We ran PBE+D3 on the point defect Al$_\text{P}^{×}$ (next to 1 Al and 3 In) in InAl$_2$P$_3$ in P3m1 (24-atom cell) and found that its calculated energy gap between occupied and unoccupied states is 0.000 eV.